Simulation summary

HSE06 run on Ba₂PbCeO₆ (space group I4/m) finished: computed bandgap energy = 3.7 eV
HSE06 run on SrGeF₆ (space group R3̄m) finished: computed bandgap energy = 8.3 eV
r²SCAN+U run on MnP₂O₆ (space group C2/c) finished: ΔEf = -2.4 eV per atom
r²SCAN run on W₆FeP₂ (space group P4̄m2), spin-unpolarized finished: theoretical density = 15.42 g/cm³, cohesion energy = 6.69 eV per atom, density of states at the Fermi energy = 0.43 per eV per atom
r²SCAN run on FeCoBe₄ (space group F4̄3m) finished: ΔEf = -0.2 eV per atom
r²SCAN run on BiPO₄ (space group P4/nbm) finished: net magnetization = 0.0 μ_B/atom
r²SCAN+rVV10 run on In2SiF6 (space group Fm-3m) finished: theoretical density = 4.26 g/cm³, cohesion energy = 4.47 eV per atom
r²SCAN run on Cs₂Co₃Se₄ (space group Ibam) finished: ΔEf = -0.8 eV per atom
PBE run on ThMn₂Si₂ (space group I4/mmm) finished: theoretical density = 8.00 g/cm³, formation energy ΔEcp relative to the most competing phases = -85 meV per atom, cohesion energy = 5.25 eV per atom, density of states at the Fermi energy = 0.22 per eV per atom
r²SCAN run on NaRhO₃ (space group Pnma) finished: net magnetization = 0.4 μ_B/atom
HSE06 run on CuMnF4 (space group C2/m) finished: Eg^HSE06 = 2.62 eV
r²SCAN run on Sc₄Ga₁₃ (space group Cmmm) finished: ΔEf = -0.4 eV per atom